[r2SCAN+U, with Gd³⁺ and U = 5 eV] GdReH9 [P-6m2], U: 5, valence: 3: energy gap Eg including the 4f states at the r2SCAN+U level = 0.00 eV